DFT results

According to r2SCAN, the O-F pair (O(S)–F(S)) in molybdenite (molybdenum disulfide) (#194) (2H polytype, at the measured lattice, charge +1, C3v symmetry, local vibrational mode: the 3rd highest of 3, mostly of atoms other than the defect's O and F, in a phonon gap) (remark: its lab check passed, but had no case like this) has a harmonic ¹⁶O → ¹⁸O isotope shift for the defect O atom of -0.4 cm-1.

According to r2SCAN, the N-Hf pair (N(O)–Hf(Al)) in rhombohedral lanthanum aluminate (#167) (charge 0, C1 symmetry, local vibrational mode: the only one found about its light atoms, an asymmetric Al-N-Hf stretch) (remark: its lab check passed, but had no case like this; the structure changed as it relaxed) has a Δω_harm (¹⁴N → ¹⁵N at the defect N) of -24.3 cm-1.